Computed values

Compound  Space group  Method  Remark  Mean electron mass [electron masses]
ordered Mg0.5Cd0.25Zn0.25Se  R3m  GGA-PBEsol  doubtful: the gap is so narrow that the bands may be inverted  0.22